Simulation summary

PBEsol predicts that Y3GaO (space group Pm-3m) has a K0 of 93 GPa.
PBEsol predicts that PrSeCl (space group P4/nmm) has a K0 of 71 GPa.
PET-MAD-S 1.6 (machine-learned potential) gives HgRh3La2 (space group R-3m) a K0 of 114 GPa.
PBEsol predicts that ZnLaCa (space group I4mm) has a K0 of 32 GPa.
PET-MAD-S 1.6 (machine-learned potential) predicts that Ga3B4N6As (space group R3m) has a K0 of 221 GPa.
r²SCAN gives Rh2SrO6 (space group P-31m) (remark: doubtful) a K0 of 103 GPa.
PET-OMat-S (machine-learned potential) gives NiCo3Lu2Si4 (space group I212121) a K0 of 146 GPa.
SevenNet-0+D3(BJ) (machine-learned potential) predicts that C4H7N3S2 (space group P21/c) (remark: doubtful: it relaxed to a cell whose proportions differ from the given one's by over 8%) has a K0 of 13 GPa.